DFT results

DFT (PBEsol) run on HfPt₂Au (space group I4/mmm), (001) plane strained biaxially by +1%, remaining dimensions unchanged finished: density of states within about 0.2 eV of the Fermi energy = 0.291 states/eV per atom, ⟨v_F⟩ = 6.782 10⁵ m/s, ΔE vs. the undeformed cell = 4.838 meV/atom, average in-plane stress (σ_xx + σ_yy)/2 (tensile > 0) = 4.658 GPa
r²SCAN+SOC run on rock-salt CrC, +0.8% equibiaxial strain in (110) finished: magnetic moment per atom = 0.95 μB per atom
r2SCAN meta-GGA run on RuCuAl₄ (space group P3m1) finished: c-axis resistivity–mean free path product = 12.98 10⁻¹⁶ Ω m²
HSE06 hybrid DFT run on CsSbTe2 (space group R3m) (remark: doubtful) finished: hole conductivity effective mass (directional harmonic mean) = 1.338 m_0